Simulation summary

Compound & Space group & Case & Method & Remark & Result & experimental value \\
\hline
Ge5SSe3Te & R3m & +0.5% biaxial strain in the (0001) plane & r2SCAN & - & a 3.966 Å; unit-cell parameter c 52.94 Å; ρ 5.249 g/cm^3; mean nearest-neighbour distance 2.649 Å; shortest center-to-vertex distance in the Te coordination polyhedron 2.763 Å; largest Te–ligand distance in the first coordination shell 3.262 Å & - \\
V$_{3}$Sn & No. 123 & - & r2SCAN+SOC & - & formation energy from the elements -0.06 eV per atom & V3Sn (cubic, Pm-3n): formation enthalpy -66.9 kJ/mol (298 K) \\
CdHg4Se2STe2 & Cm & - & SevenNet-l3i5 (machine-learned potential) & - & Hill-averaged shear modulus G$_{H}$ 12.38 GPa; VRH-averaged elastic modulus E 33.60 GPa; highest phonon frequency at q = 0 for the cell used in the calculation 218.4 1/cm; excess enthalpy over a mechanical mixture of Cm CdHg$_{4}$Se$_{3}$Te$_{2}$ and Cm CdHg$_{4}$S$_{3}$Te$_{2}$ 1.797 meV/atom; VRH Poisson's ratio 0.357; longitudinal wave speed c$_{L}$ in a polycrystal 2.817 km/s & - \\
Mg$_{4}$P$_{2}$O & No. 139 & - & LDA & - & conduction-band effective mass 0.31 m_0 & - \\
Na2LiAg2AuC6 & C2 & - & PET-OMat-S+D3(BJ) (machine-learned potential) & - & formation energy from the elements 0.41 eV per atom & - \\
ordered In$_{1.5}$Al$_{0.5}$Se$_{3}$ & No. 146 & -1.5% biaxial strain in the (0001) plane & r2SCAN+SOC & - & atomic volume 24.0 Å³/atom & - \\
Al3P2As & I-4m2 & +0.5% biaxial strain in the (001) plane & PET-OMat-S (machine-learned potential) & - & E(ε) − E(0) 0.404 meV/atom; mean in-plane normal stress in the tension-positive convention 0.592 GPa & - \\
Ag2AsS3 & Imm2 & -1.5% biaxial strain in the (100) plane & r2SCAN & - & atomic volume 21.9 Å³/atom & - \\
BaBe$_{2}$P$_{2}$ & No. 164 & - & PET-OMat-S (machine-learned potential) & - & elastic stiffness constant C$_{44}$ 42.81 GPa; VRH Poisson's ratio 0.217; longitudinal wave speed c$_{L}$ in a polycrystal 5.720 km/s; transverse wave speed c$_{T}$ in a polycrystalline solid 3.437 km/s; Debye temperature derived from elastic moduli 424.0 K & - \\
NaAuCdS$_{2}$ & No. 156 & - & AM05 & - & theoretical band-gap energy 0.00 eV & - \\
MgInAlTe$_{4}$ & No. 82 & +2% uniaxial strain along [100] & PBEsol & without LO-TO splitting & highest-frequency Γ mode without LO–TO splitting 318 1/cm & - \\
LaHf$_{2}$CoIr & No. 63 & - & PBEsol+DMFT & - & maximum dynamically screened moment of a d shell in the paramagnetic state 0.081 μB; largest instantaneous d-shell moment m$_{inst}$ 1.435 μB; mass enhancement m*/m 1.054 & - \\
Pt3TeSSe4 & No. 8 & - & rVV10 & - & formation energy from the elements -0.35 eV per atom & - \\
CaCrMnP$_{2}$ & No. 119 & +3% biaxial strain in the (100) plane, other dimensions held & PBEsol & - & electronic DOS in a window of about ±0.2 eV centered on the Fermi energy 0.629 states/eV per atom; spin polarisation near the Fermi level -23.70 %; maximum local spin moment 1.650 μB; E(ε) − E(0) 16.93 meV/atom; mean in-plane normal stress in the tension-positive convention 5.514 GPa & - \\
Be2Ge2PBi3 & C2 & - & LDA & - & electronic DOS in a window of about ±0.4 eV centered on the Fermi energy 0.099 states/eV per atom & - \\
Ti$_{3}$Ir$_{2}$Pt & No. 123 & -2.4% biaxial strain in the (001) plane & r2SCAN & - & electronic DOS in a window of about ±0.2 eV centered on the Fermi energy 0.924 states/eV per atom; E(ε) − E(0) 23.02 meV/atom; mean in-plane normal stress in the tension-positive convention -10.13 GPa & - \\
NbN (niobium mononitride) & No. 8 & - & LDA & - & electronic DOS in a window of about ±0.2 eV centered on the Fermi energy 0.378 states/eV per atom; average Fermi velocity 2.701 10⁵ m/s & - \\
CaSc2O4 & Cmcm & - & PET-OMAD-S (machine-learned potential) & - & frequency of the lowest Γ-point optical mode (negative values denote imaginary frequencies) 88.21 1/cm; directionally averaged lattice thermal conductivity κ$_{L}$ at room temperature 9.408 W/(m·K); direction-averaged lattice contribution to the thermal conductivity at room temperature with every element isotopically pure 9.448 W/(m·K) & - \\
La$_{3}$Y$_{3}$Bi$_{3}$TeSe$_{2}$ & No. 8 & - & PET-MAD-S 1.6 (machine-learned potential) & - & atomic volume 31.0 Å³/atom & - \\
W$_{2}$Nb$_{2}$CN$_{3}$ & No. 38 & - & r2SCAN & - & atomic volume 10.6 Å³/atom & - \\
Mn$_{2}$IrIn & No. 216 & - & HSE06 & not the ground state & net magnetic moment μ 2.11 μ_B/atom & - \\
BaZn$_{2}$Sn$_{3}$ & No. 191 & - & optB88-vdW & - & atomic volume 28.0 Å³/atom & - \\
TaRu3Al2 & P4/mmm & - & r2SCAN & - & atomic volume 14.2 Å³/atom & - \\
LiBaIrH6 & No. 216 & - & PET-MAD-S 1.6 (machine-learned potential) & without LO-TO splitting & highest-frequency Γ mode without LO–TO splitting 2017 1/cm & - \\
NbPd$_{4}$ & No. 87 & -1% biaxial strain in the (001) plane & LAK & - & electronic DOS in a window of about ±0.2 eV centered on the Fermi energy 0.683 states/eV per atom & - \\
B3N2P & C222 & - & PET-MAD-S 1.6 (machine-learned potential) & - & Debye temperature derived from elastic moduli 1413 K & - \\
Mg$_{2}$GaSn & No. 139 & - & HSE06 & - & theoretical band-gap energy 0.00 eV & - \\
BaCa$_{2}$P$_{2}$ & No. 164 & - & r2SCAN & - & Hill-averaged shear modulus G$_{H}$ 24.48 GPa; VRH-averaged elastic modulus E 61.58 GPa; elastic stiffness constant C$_{11}$ 75.38 GPa; elastic stiffness constant C$_{12}$ 33.20 GPa; elastic stiffness constant C$_{13}$ 27.58 GPa & - \\
Zr$_{4}$PtCu & No. 65 & - & WC & - & electronic DOS in a window of about ±0.2 eV centered on the Fermi energy 0.748 states/eV per atom & - \\
K$_{4}$OCl$_{2}$ & No. 139 & - & LDA & - & conduction-band effective mass 0.42 m_0 & - \\
Na$_{4}$H$_{3}$F & No. 139 & - & PBEsol & - & B$_{0}$ 29 GPa & - \\
ordered BaZn$_{0.75}$Hg$_{0.25}$As & No. 1 & on the lattice of Ca4Zn3HgAs4 & SOGGA11 & - & theoretical direct gap E$_{g}$,dir 0.583 eV & - \\